Stillinger-Weber (force field) gives Zn4TeSSe2 (space group Pm) (Pm order with 46% unlike pairs) an energy relative to the Pm order with 62% unlike pairs of -5.671 meV/atom.